{"formula": "5-layer stack of WSe2 in AbA CaC BcB CaC AcA stacking", "case": "registry given bottom first, anions in caps", "xc": "r²SCAN+rVV10", "remark": "not checked against measurements", "CB edge position (0.53 of the way from the zone centre to K) vs. top vacuum level [eV]": -3.834, "proportion of the conduction-band-edge state localised in layer 1 from the bottom [%]": 5, "proportion of the conduction-band-edge state localised in layer 2 from the bottom [%]": 19, "proportion of the conduction-band-edge state localised in layer 3 from the bottom [%]": 38, "proportion of the conduction-band-edge state localised in layer 4 from the bottom [%]": 27, "proportion of the conduction-band-edge state localised in layer 5 from the bottom [%]": 11}
{"formula": "5-layer stack of BN in Ab Bc Ab Ba Cb stacking", "case": "registry given bottom first, anions in caps", "xc": "r²SCAN+rVV10", "remark": "not checked against measurements", "M-point conduction-band minimum (CBM) measured from the upper-surface vacuum level [eV]": -1.342, "proportion of the conduction-band-edge state localised in layer 1 from the bottom [%]": 3, "proportion of the conduction-band-edge state localised in layer 2 from the bottom [%]": 27, "proportion of the conduction-band-edge state localised in layer 3 from the bottom [%]": 36, "proportion of the conduction-band-edge state localised in layer 4 from the bottom [%]": 26, "proportion of the conduction-band-edge state localised in layer 5 from the bottom [%]": 7}
{"formula": "5L-WS₂ in the AbA/BaB/AcA/BaB/AbA stacking configuration", "case": "registry given bottom first, anions in caps", "xc": "rev-vdW-DF2 with spin-orbit coupling", "remark": "not checked against measurements", "CB edge position (0.53 of the way from the zone centre to K) vs. top vacuum level [eV]": -4.364, "proportion of the conduction-band-edge state localised in layer 1 from the bottom [%]": 6, "proportion of the conduction-band-edge state localised in layer 2 from the bottom [%]": 30, "proportion of the conduction-band-edge state localised in layer 3 from the bottom [%]": 27, "proportion of the conduction-band-edge state localised in layer 4 from the bottom [%]": 30, "proportion of the conduction-band-edge state localised in layer 5 from the bottom [%]": 6}
{"formula": "5-layer stack of MoS2 in AbA BcB CaC AcA BaB stacking", "case": "registry given bottom first, anions in caps", "xc": "rev-vdW-DF2 with spin-orbit coupling", "remark": "not checked against measurements", "CB edge position (0.53 of the way from the zone centre to K) vs. top vacuum level [eV]": -4.572, "proportion of the conduction-band-edge state localised in layer 1 from the bottom [%]": 27, "proportion of the conduction-band-edge state localised in layer 2 from the bottom [%]": 36, "proportion of the conduction-band-edge state localised in layer 3 from the bottom [%]": 24, "proportion of the conduction-band-edge state localised in layer 4 from the bottom [%]": 10, "proportion of the conduction-band-edge state localised in layer 5 from the bottom [%]": 3}
{"formula": "5-layer stack of GaSe in AbbA CaaC AbbA CaaC AbbA stacking", "case": "registry given bottom first, anions in caps", "xc": "rev-vdW-DF2 with spin-orbit coupling", "remark": "not checked against measurements", "zone-center conduction-band minimum (CBM) measured from the upper-surface vacuum level [eV]": -4.430, "proportion of the conduction-band-edge state localised in layer 1 from the bottom [%]": 15, "proportion of the conduction-band-edge state localised in layer 2 from the bottom [%]": 22, "proportion of the conduction-band-edge state localised in layer 3 from the bottom [%]": 25, "proportion of the conduction-band-edge state localised in layer 4 from the bottom [%]": 22, "proportion of the conduction-band-edge state localised in layer 5 from the bottom [%]": 15}